Simulation summary

PBEsol + Kubo-Greenwood predicts that randomly placed Nb atoms on Al sites in nickel monoaluminide (NiAl) (space group No. 221) (orientational average without atomic motion, starting from ferromagnetic order, defects on 24% of aluminum positions or 11.8 out of 100 sites in the crystal) has a spin-up residual resistivity (spin parallel to the initial moments) of 230 uOhm cm and a residual resistivity ρ_↓ of the spin channel antiparallel to the initial magnetic moments of 230 uOhm cm. LDA + Kubo-Greenwood on PBEsol geometries predicts that antisite disorder in vanadium disilicide (VSi₂) (space group No. 180) (LRO parameter S = 0.50 (S = 1 ordered, S = 0 random), ferromagnetic starting moments, static lattice, direction-averaged) (remark: not checked against measurements; the host has few or slow carriers, so it may be off severalfold; the lattice partly rebuilt itself on relaxing; a cell changed shape, which a film might not allow) has a spin-up residual resistivity (spin parallel to the initial moments) of 390 uOhm cm and a residual resistivity ρ_↓ of the spin channel antiparallel to the initial magnetic moments of 390 uOhm cm. LDA + Kubo-Greenwood on PBEsol geometries predicts that randomly placed Ni atoms on Al sites in Ni3Al (space group Pm-3m) (12.0 per 100 lattice sites, or 48% of the Al sites, begun with parallel moments, atoms at rest, averaged over directions) (remark: spin-orbit coupling, which is left out, would probably raise it; any ferromagnetism of this host is weak, and may not be real) has a spin-up residual resistivity (spin parallel to the initial moments) of 50 uOhm cm and a residual resistivity ρ_↓ of the spin channel antiparallel to the initial magnetic moments of 62 uOhm cm. LDA + Kubo-Greenwood on PBEsol geometries predicts that structurally amorphous Ni₇₂Al₁₈N₁₀ (quenched from the melt, FM start, no thermal vibrations) (remark: the same calculation in PBEsol missed its lab check on glasses; a learned potential made the glass) has a residual resistivity of the spin channel parallel to the starting moments of 250 uOhm cm and a single-channel residual resistivity for spin opposite to the starting moments of 250 uOhm cm. r2SCAN + Kubo-Greenwood on PBEsol geometries gives randomly placed Ti atoms on Si sites in titanium monosilicide (TiSi) (space group No. 62) (orientational average without atomic motion, starting from ferromagnetic order, defects on 12% of silicon positions or 6.2 out of 100 sites in the crystal) (remark: may be somewhat high, as the method gives the perfect crystal a resistivity too; the host has few or slow carriers, so it may be off severalfold; some moments ended antiparallel, which may not be the lowest order; this functional tends to overestimate metals' moments; relaxed without spin) a spin-up residual resistivity (spin parallel to the initial moments) of 320 uOhm cm and a residual resistivity ρ_↓ of the spin channel antiparallel to the initial magnetic moments of 350 uOhm cm. LDA + Kubo-Greenwood on PBEsol geometries gives randomly placed Mn atoms on Cu sites in copper (Cu) (space group No. 225) (2.9 per 100 host sites, ferromagnetic initial configuration, static lattice, directionally averaged) (remark: over 15% unsure, as the sampled cells differ; functionals differ widely on it; from only two cells) a spin-up residual resistivity (spin parallel to the initial moments) of 3.3 uOhm cm and a residual resistivity ρ_↓ of the spin channel antiparallel to the initial magnetic moments of 39 uOhm cm.